DFT results

When LiMg3 (P4/mmm) is calculated with r2SCAN, the net spin moment is 0.00 μ_B/atom.

When TmAlO3 (P63/mmc) is calculated with a learned potential, on slabs that it relaxed and DFT didn't, the Wulff-averaged surface energy from slabs optimized by a machine learning interatomic potential without DFT relaxation is 1.28 J/m², the fractional contribution of the dominant facet family to the Wulff surface area, using MLFF-relaxed rather than DFT-relaxed slabs is 62 %, the Wulff shape flatness (MLIP-relaxed slabs, no DFT relaxation) is 1, the elongation of the equilibrium crystal shape from slabs relaxed with a machine-learned potential rather than DFT is 1.89 and the Wulff shape sphericity (MLIP-relaxed slabs, no DFT relaxation) is 0.88.